{"compound": "Fe2CrMn", "space_group": "Fm-3m", "method": "SOGGA11", "B0 [GPa]": 173}
{"compound": "WCo₂Si₃", "space_group": "P4̄m2", "system": "under biaxial strain of +0.8% in the (001) plane", "method": "r2SCAN", "V/N [Å^3/atom]": 13.5}